Computed values

Compound	Symmetry	System	Functional	Remark	Result
diamond-cubic Ge	Fd-3m	interstitial H, at the measured lattice, charge 0, spin 1/2, about D3d symmetry, nucleus: Ge with 4 Ge at 2.44 to 2.45 Å, 7.66 Å from the atom with the most spin, mean of 6 alike	DFT-HSE06	this charge is never the stable one; probably depends on the cell's size; the isotropic part lacks core polarization	isotropic ⁷³Ge hyperfine coupling a -8.05 MHz; axial ⁷³Ge hyperfine coupling b (A∥ = a + 2b) -0.12 MHz
β-gallium sesquioxide	-	Cl_{O}–Ca_{Ga} pair, charge +2, spin 1, on the Ga site with 4 O at a mean 1.84 Å and the O site with 3 Ga at a mean 1.91 Å, about C1 symmetry, nucleus: O with 2 Ga at 1.85 to 1.90 Å and 1 Ca at 2.15 Å, 3.83 Å from the atom with the most spin	DFT-HSE06	-	principal ¹⁷O hyperfine value (smallest in size) -5.75 MHz; principal ¹⁷O hyperfine value (middle in size) -6.08 MHz; principal ¹⁷O hyperfine value (largest in size) -113 MHz; core-polarization part of the isotropic ¹⁷O hyperfine coupling 30.0 MHz
non-crystalline Ga-Zn oxide of metal composition Ga:Zn = 2:1	-	O atom (of a hydroxyl; neighbours Zn at 1.98 Å (which has 4 O), Ga at 2.03 Å (5 O); H at 0.968 Å; 0.97 Å from the defect) at interstitial H (charge +1; as a hydroxyl; nearest metals Zn at 2.3 Å, Ga at 2.4 Å, Zn at 2.8 Å, Ga at 3.0 Å and Ga at 3.1 Å)	LAK with a full core hole on r²SCAN geometries	such values missed their lab check; a learned potential made the glass	shift of the onset of the O K-edge absorption (relative to the same atom without the defect) 1.04 eV; shift of the centroid of the O K-edge absorption (relative to the same atom without the defect) 0.39 eV
4H-carborundum	-	Cᵢ–As_{Si} pair, in its lowest form at each charge	DFT-HSE06	not checked against measurements	lowest principal value of the elastic dipole (positive if it expands the crystal) (charge 0) 8.7 eV; middle principal value of the elastic dipole (positive if it expands the crystal) (charge 0) 12.1 eV; highest principal value of the elastic dipole (positive if it expands the crystal) (charge 0) 38.8 eV
non-crystalline In-Ga oxide of metal composition In:Ga = 1:1	-	O atom (bonded to 3 In and 1 Ga; 2.89 Å from the defect) at an O vacancy with one H 2.1 Å away (charge -1; as H on metal; the missing O was bonded to 2 In and 1 Ga; the metals nearest to the vacant site are Ga at 1.6 Å, In at 2.0 Å, In at 2.2 Å, In at 3.7 Å and Ga at 3.7 Å)	DFT-r2SCAN	not checked against measurements; a learned potential made the glass; it may ionize in a larger cell; metals trap two of the electrons, and in HSE06 such forms are almost never as stable as charge +1; without the cell's charged background, about 0.2 eV higher per unit of positive charge; with the core hole its sign may differ	initial-state O 1s binding-energy shift (relative to its element's mean in the defect-free film) 0.50 eV; initial-state O 1s binding-energy shift (relative to the same atom without the defect) -0.13 eV
clean GaAs(110) surface under −1.5% in-plane strain	-	reaction AsH3(g) → AsH2* + H* (dissociative adsorption; AsH2 goes to the Ga atom and H to the As atom) at two bonded surface atoms (bare Ga and bare As), 1.31 nm² cell	transition-state theory on rev-vdW-DF2//r²SCAN+rVV10	r2SCAN+rVV10 missed its lab check on barriers	log10 of the rate of crossing the barrier in s⁻¹ (from the gas at 1 Torr, per free site, 400 °C) -1.8; log10 of the rate of crossing the barrier in s⁻¹ (from the gas at 1 Torr, per free site, 550 °C) -0.9; log10 of the rate of crossing the barrier in s⁻¹ (from the gas at 1 Torr, per free site, 700 °C) -0.2; log10 of the rate constant of crossing the barrier in s⁻¹ (from the adsorbed state, 400 °C) 5.2; log10 of the rate constant of crossing the barrier in s⁻¹ (from the adsorbed state, 550 °C) 6.6; log10 of the rate constant of crossing the barrier in s⁻¹ (from the adsorbed state, 700 °C) 7.6
c-boron nitride	-	point defect Co_{B}, neutral, 2 unpaired electrons	HSE06 (partly with r²SCAN force constants) + T-matrix and Boltzmann transport	the same calculation in r2SCAN missed its lab check; leaves out scattering by the defect's spin or reorientation; rough, as its electronic state depends on the k-points; the force constants are rough	threshold defect concentration (lowering the lattice thermal conductivity at 300 K by 10%) 1.8e+18 cm⁻³; threshold defect concentration (lowering the lattice thermal conductivity at 300 K by 50%) 3.2e+19 cm⁻³
Si diffusion along the Σ3 (112)[1-10] symmetric tilt grain boundary in fcc Rh	-	-	RPBE	the same calculation in r2SCAN missed its lab check	activation energy including any defect formation (along [1-10]) 1.55 eV; activation energy including any defect formation (along [11-1]) 2.02 eV; activation energy in the easiest direction minus the bulk's -1.07 eV; activation energy in the easiest direction minus the bulk's, plus the segregation energy -1.47 eV
baddeleyite (zirconium(IV) oxide)	-	point defect Cᵢ, net spin 1 μB at charge -1 and 0 μB at charge -2, in a metastable form at charge -1	DFT-HSE06	one charge is never the lowest (negative U); the host also self-traps holes; from an extrapolated curve; such barriers missed their lab check, and real ones can be far lower	classical capture barrier from the configuration-coordinate curves (hole capture at charge -2) 1.30 eV
non-crystalline In-Zn oxide of metal composition In:Zn = 5:1	-	In atom (neighbours O at 2.10, 2.16, 2.17, 2.19 and 2.63 Å; H at 1.77 Å; nearest metal Zn at 3.24 Å; 1.77 Å from the defect) at interstitial H (charge -1; as H on metal; nearest metals In at 1.8 Å, Zn at 1.9 Å, In at 2.8 Å, Zn at 2.9 Å and In at 2.9 Å)	LAK on r²SCAN geometries	such values missed their lab check, which had only other elements; a learned potential made the glass; usually not the lowest form at this charge	quadrupole coupling C_Q of ¹¹⁵In -271 MHz; field-gradient asymmetry η 0.67
Mo substituting for Co at the coincidence interface of Si-terminated CoSi₂(111) with N-terminated WC-type TaN(0001)	-	one solute atom per 0.86 nm², matched at 7:12 surface cells, rotated by 10.9°, TaN strained by -2.2% and -2.2%	DFT-r2SCAN	not checked against measurements; an idealized interface, with no sites tried inside the TaN; a lower structure may exist; the clean interface may be only metastable; the conductor would break within itself first; the fracture surfaces are metastable	free-surface segregation energy from its most stable form, off the lattice sites beside an empty Co site, in bulk CoSi2 (negative if bound) (solute on the CoSi2 fracture surface) -0.76 eV
fluorinated monoclinic HfO2(-111), with 18.3 F per nm²	-	surface F atom (bonded to Hf, and to Al of the adsorbate; 0.4 Å below the adsorbate-free surface's top heavy atom) beside reacted AlHMe2 (split into CH3Al (on F) and CH4 (with no bond to the surface)), coverage 0.76 per nm²	r²SCAN on r²SCAN+rVV10 geometries	the surface is metastable, as it has a lower form; other products may be lower; less sure, as electrons probably drifted into a level that the hole pulls down	Bader charge of F (with the core hole, counting its charge) -0.04 e
reaction cyclo[CCCCHCH]* → CCHCHCC* on Al-terminated D023-ZrAl3(110)	-	-	r²SCAN+rVV10//rev-vdW-DF2	not checked against measurements	reaction energy (each species adsorbed separately) 0.16 eV
wurtzite AlN	P63mc	Se on N's site, charge 0, spin 1/2, about Cs symmetry, nucleus: N with 4 Al at 1.86 to 1.90 Å, 1.88 Å from the atom with the most spin, mean of 2 alike	DFT-HSE06	-	principal ¹⁴N hyperfine value (smallest in size) 33.7 MHz; principal ¹⁴N hyperfine value (middle in size) 33.9 MHz; principal ¹⁴N hyperfine value (largest in size) 40.4 MHz; core-polarization part of the isotropic ¹⁴N hyperfine coupling -1.41 MHz
wurtzite gallium mononitride	-	P_{N}–P_{N} pair, charge 0, Cs symmetry, local vibrational mode: the 4th highest of 4, in a phonon gap	DFT-r2SCAN	its lab check passed, but had no case like this	harmonic wavenumber 467 cm-1
C	Fd-3m	O on C's site next to S on C's site, in its lowest form at each charge	DFT-r2SCAN	-	relaxation volume (charge +2, Fermi level at the valence band top) 10.5 Å³; relaxation volume (charge +2, Fermi level at the conduction band bottom) 12.2 Å³; slope of the formation energy with tensile biaxial strain in the (001) plane (charge +2, Fermi level at the valence band top) -529 meV/%; slope of the formation energy with tensile strain under uniaxial stress along [110] (charge +2, Fermi level at the valence band top, minimum over orientations) -355 meV/%; slope of the formation energy with tensile strain under uniaxial stress along [110] (charge +2, Fermi level at the valence band top, maximum over orientations) -167 meV/%
hydroxylated α-Al₂O₃(0001) (15.3 bridging OH/nm²)	-	band of the antisymmetric Al-O stretch of O bonded to three Al (one mode per cell) at the reacting site after the step O-SiMe3* + AlMe3 → O-AlMe2* + SiMe4 (earlier: SiMe3(NMe2) binds at O-H and loses NMe2 as HNMe2), 1.4 nm² cell	DFT-PBEsol	such values missed their lab check in r2SCAN+rVV10; the product may have lower forms	harmonic wavenumber 761 cm-1
gaseous Zr(CH2Ph)Cl3	-	name: (benzyl)trichlorozirconium	binary-encounter-Bethe (BEB) theory on G0W0 levels//ωB97X-D3(BJ)	not checked against measurements	electron-impact ionization rate coefficient (Maxwellian electrons, kT = 2 eV) 8.7e-16 m³/s; electron-impact ionization rate coefficient (Maxwellian electrons, kT = 3 eV) 7e-15 m³/s; electron-impact ionization rate coefficient (Maxwellian electrons, kT = 5 eV) 4.5e-14 m³/s; electron-impact ionization rate coefficient (Maxwellian electrons, kT = 10 eV) 2.3e-13 m³/s
Ge_Hf in a-Hf₄₁Si₁₁N₄₈	-	mean over sites	DFT-r2SCAN	a learned potential made the glass	Bader charge of Ge 0.56 e; Bader volume of Ge 16.3 Å³; magnetic moment of Ge 0 μB; distance from Ge to its nearest atom 1.93 Å
HfSiO4	I41/amd	Al on Si's site next to a vacancy of O, charge 0, spin 1/2, about Cs symmetry, nucleus: O with 1 Al at 1.72 Å and 2 Hf at 2.11 to 2.13 Å, 1.72 Å from the atom with the most spin	DFT-HSE06	-	isotropic ¹⁷O hyperfine coupling a -35.2 MHz; axial ¹⁷O hyperfine coupling b (A∥ = a + 2b) -8.23 MHz; net spin on the atom (in its Voronoi cell) 0.055 electrons; net s spin on the atom (in its PAW sphere) 0.004 electrons; net p spin on the atom (in its PAW sphere) 0.036 electrons
α-cristobalite SiO2(101) with 4.9 single silanols per nm²	-	band of the O-H stretch of weakly hydrogen-bonded OH bonded to Si (2 modes per cell) at the reacting site before the step B-O-H* + HfCl4 → B-O-HfCl3* + HCl (earlier: BCl3 binds at O-H and loses Cl as HCl, then H2O replaces the grafted group's Cl with OH, releasing HCl (twice)), 1.6 nm² cell	DFT-PBEsol	-	mean length of the stretching bonds 0.980 Å
the transition state of the gas-phase protolysis InF3 + CH3C(O)OH → In(CH3C(O)O)F2 + HF	-	singlet path	ωB97X-D3(BJ)	-	magnitude of the imaginary frequency 151 cm-1; total Hirshfeld charge on the first reactant's atoms 0.00 e
tetragonal SrTiO₃(001) (SrO termination), clean at the outset, carrying 5.0 adsorbed HBr per nm²	-	1.21 nm² cell	r²SCAN+rVV10	a rebuilt layer, which a real surface needn't reach	highest occupied level of the slab's upper half (relative to vacuum) -6.66 eV; lowest unoccupied level of the slab's upper half (relative to vacuum) -4.29 eV
decomposition of surface-bound Al(C₂H₅)₃Cl to surface-bound Al(C₂H₅)₂Cl and C₂H₅ on aluminum-terminated NiAl(100)	-	-	optB88-vdW//rev-vdW-DF2	this method puts whole depositions too far uphill	reaction energy (each species adsorbed separately) -0.87 eV
gas-phase dissociation SiCl(OMe)3 → SiCl(OMe)2 + OCH3	-	-	CCSD(T)//ωB97X-D3(BJ)	not checked against measurements	bond dissociation energy at 0 K 5.35 eV
amorphous indium gallium zinc oxide with an atomic ratio of In:Ga:Zn = 1:4:1	-	O atom (neighbours In at 2.08 Å (which has 5 O), In at 2.12 Å (5 O), In at 2.12 Å (6 O); 2.32 Å from the defect) at an O vacancy (charge +2; the missing O was bonded to 3 In and 1 Ga; nearest metals In at 2.4 Å, In at 2.5 Å, In at 2.5 Å, Ga at 2.5 Å and Ga at 3.2 Å)	HSE06 ΔSCF on r²SCAN geometries	not checked against measurements; a learned potential made the glass; includes a lasting rearrangement of the glass; without the cell's charged background, about 0.2 eV higher per unit of positive charge	core-level O 1s binding-energy shift (relative to its element's mean in the defect-free film) -0.03 eV
Co diffusion along the Σ17 (410)[001] symmetric tilt grain boundary in fcc Cu	-	-	DFT-r2SCAN	this method missed its lab check; may depend on the cell's width	activation energy in the easiest direction minus the bulk's -1.31 eV; activation energy in the easiest direction minus the bulk's, plus the segregation energy -1.43 eV
hafnium zirconate	Pc, #7	La_{Zr}–F_{O} pair, polar orthorhombic phase, Hf and Zr in alternate (001) planes, charge 0, on the O site with 2 Zr at 2.04 to 2.16 Å and 1 Hf at 2.13 Å, atom: O with 2 Hf at 2.11 to 2.23 Å, 1 Zr at 2.17 Å and 1 La at 2.39 Å, 2.4 Å from the defect	PBEsol ΔSCF on r²SCAN geometries	such values missed their lab check	core-level O 1s binding-energy shift (relative to the same site in the perfect crystal) -0.29 eV; core-level O 1s binding-energy shift (relative to the mean over O's sites in the perfect crystal) -0.07 eV
ZnTe	F-43m	interstitial As	DD-RSH-CAM	a lower state may be missing; spin-orbit coupling matters here, and is left out; this method missed its lab check	transition level above valence band (+1/-1) 1.28 eV; transition level below conduction band (+1/-1) 1.52 eV
α-quartz germanium(IV) oxide	P3₁21, #152	P_{Ge}–Hf_{Ge} pair, charge +1, C1 symmetry, local vibrational mode: the 2nd highest of 9, mainly a stretch of O-P	HSE06 at r²SCAN's lattice	its lab check passed, but had no case like this	harmonic wavenumber 1116 cm-1
a single Cr adatom at an A step (with a square microfacet) of Al(111)	-	-	r²SCAN+rVV10	-	distance to the nearest Al atom (at the step's foot) 2.65 Å; magnitude of its Hirshfeld spin moment (at the step's foot) 4.18 μB
3C-gallium monophosphide	-	point defect Hf_{Ga}, net spin 0 μB at charge +1 and 1 μB at charge 0	DFT-r2SCAN	-	mass-weighted displacement ΔQ between the charge states (+1/0) 1.12 amu^½ Å; largest displacement of an atom between the charge states (+1/0) 0.03 Å